Simulation summary

With vdW-DF2, we obtain for (1,3-cyclohexadiene)(methylcyclopentadienyl)iridium adsorbed on bare Cu(111) (not dissociated, surface concentration 0.67E14 cm-2) (remark: the same calculation in r2SCAN+rVV10 missed its lab check) an adsorption energy (negative if bound) of -0.56 eV.

Calculations on an undercoordinated C site (three Si neighbors, one dangling bond) to which H has been added near the boundary between SiO2 and 4H-SiC(11-20) (distance 0.9 Å from interface 1 into 4H-SiC) with HISS (remark: one site in one model; shallow levels aren't counted; a lower structure may be missing) yield an equilibrium defect charge for any Fermi-level position in the band gap of 4H-SiC of 0.00 e.

With r2SCAN-D4//ωB97X-D3(BJ), we obtain for the gas-phase dissociative ionization e⁻ + SeMe(CF3) → Se(CF3) + CH3⁺ + 2 e⁻ (remark: not checked against measurements) a thermodynamic threshold (T = 0 K) of 12.80 eV.

Calculations on the gas-phase dissociation MgCp(SMe)⁺ → MgCp + SMe⁺ with ωB97M-V//ωB97X-D3(BJ) (remark: not checked against measurements) yield an energy change on dissociation at 0 K of 4.46 eV.

Calculations on Ga-site As in the core of the 90° Ga-core Shockley partial in GaAs (gallium monoarsenide) (No. 216) (Burgers vector 1/6⟨112⟩, line along ⟨110⟩, glide plane (111), core structure: glide set, with the double-period reconstruction, one defect per 16.0 Å of line) with r2SCAN yield a shortest bond length of As at the dislocation core in the +2 charge state of 2.46 Å, a Löwdin Q(As), core site, charge state +2 of 0.18 e, a core-centre distance of the minimum-energy site, charge +2 of 3.0 Å and an excess Voronoi volume of its most stable site in the clean dislocation core, for charge state +2 of 2.7 %.

With optB88-vdW//r2SCAN+rVV10, we obtain for the reaction O-H* + MoCl5 → O-MoCl4* + HCl at a full inhibitor layer of aniline (bound by aniline + OH* → C6H6N* + H2O; 4.5 per nm²), less one molecule per cell, on amorphous Al2O3 with 7.2 OH per nm² (1.11 nm² cell) (remark: not checked against measurements; a surface atom is drawn up, over an unknown barrier; an unconfirmed saddle; one patch of a glass that a learned potential made; the slab has a lower form) an apparent barrier (transition state vs. separated reactants) of 1.03 eV, an Ea from the adsorbed state of 1.88 eV and a transition-state energy difference between the inhibited and uninhibited surfaces (inhibited − uninhibited, each at its best site) of 2.26 eV.

Calculations on the reaction [CH3][N]1[SiH]2[N]([CH3])[C]12[CH3]* → cyclo[C(CH3)(NCH3)N(CH3)SiH]* on Ir(111) with harmonic transition-state theory on rev-vdW-DF2 (remark: this method missed its lab check on barriers; a pose with a barely broken bond is lower; it probably has a faster way to split; further bonds break past the saddle) yield a log10 of the forward rate constant in s⁻¹ at 200 °C of 8.8, a log10 of the forward rate constant in s⁻¹ at 300 °C of 9.5 and a log10 of the forward rate constant in s⁻¹ at 400 °C of 10.0.

Calculations on the reaction HI* + O* → OH* + I* on Ru/Si-terminated CsCl-type RuSi(110) with rev-vdW-DF2 (remark: not checked against measurements) yield a ΔE of reaction with adsorbates at infinite separation of -1.21 eV.